First-principles data

We ran PBEsol ΔSCF on r2SCAN+rVV10 geometries on a C atom (bonded to 2 F and C, and to Hf of the surface) of intact adsorbed hexafluorobutadiene on clean m-HfO2(-111) (adsorbate coverage of 0.76 per nm²) (remark: not checked against measurements; at best metastable, as a reacted form is lower) and found that its C 1s core-level shift with respect to C bound to 2 F and another C in gaseous C4F6 is -2.77 eV. When a C atom (in a molecule with no bond to the surface; bonded to 4 C) of intact adsorbed dicobalt hexacarbonyl tert-butylacetylene on α-cristobalite SiO2(101) surface with 4.9 single silanol groups per nm² (adsorbate coverage of 0.61 per nm²) is calculated with r2SCAN ΔSCF on r2SCAN+rVV10 geometries (remark: not checked against measurements), the core-level C 1s binding-energy shift (relative to C bonded to 4 C in gaseous CCTBA) is -0.46 eV, the initial-state part of the C 1s shift (relative to C bonded to 4 C in gaseous CCTBA) is 0.03 eV and the final-state (screening) part of the C 1s shift (relative to C bonded to 4 C in gaseous CCTBA) is -0.49 eV.